First-principles data

DFT-r2SCAN predicts that Sr2MgH6 in P-3m1 has a net magnetic moment μ of 0.00 μB/atom.
DFT-HSE06 predicts that Th2O2NF in P-4m2 has a net magnetic moment μ of 0.00 μB/atom.
rev-vdW-DF2 predicts that Bi3TeI in R3m has a net magnetic moment μ of 0.00 μB/atom.
DFT-r2SCAN predicts that MgZn12 in I4/mmm has a net magnetic moment μ of 0.00 μB/atom.